At the RS-DDH level, HfSn$_{2}$S$_{3}$Se$_{3}$ (space group #156) shows a computed bandgap of 1.3 eV.
According to r2SCAN+D3(BJ)-ATM, trigonal Na₂ThBr₆ (space group P-31m, No. 162) has a computed bandgap of 4.4 eV.
At the GW (G₀W₀@r2SCAN) level, Cd4SrO5 (space group I4/m) shows a computed bandgap of 1.3 eV.
At the hybrid DFT (HSE06) level, RuZn$_{2}$Al$_{6}$ (space group #189) shows a computed bandgap of 0.0 eV.
At the DD-r2SCANH level, K$_{2}$Ga$_{2}$GeO$_{6}$ (space group #12) (at a pressure of 9 GPa) shows a computed bandgap of 7.5 eV.
According to mBEEF, Zr$_{2}$N (space group #141) (+3% isotropic strain within the (001) plane) has a computed bandgap of 0.0 eV.
According to r2SCAN+D3(BJ)-ATM+SOC, K4PdPtS4 (space group Cm) has a computed bandgap of 1.1 eV.
At the HSEsol level, MnCuPtAu (space group #47) (constrained to the MnIrPtAu lattice) shows a computed bandgap of 0.0 eV.
According to HISS, Mg3Sr3As4P2 (space group P-62m) (remark: doubtful) has a computed bandgap of 0.6 eV.
Experimentally, Al2O3 (C2/m) has a band gap of 7.4 eV (θ). According to DD-RSH-CAM+SOC, theta-Al2O3 (space group C2/m) has a computed bandgap of 8.8 eV.
According to HSEsol, TiV$_{2}$CN$_{2}$ (space group #8) has a computed bandgap of 0.0 eV.
According to MS2, Hf$_{2}$Te (space group #139) has a computed bandgap of 0.0 eV.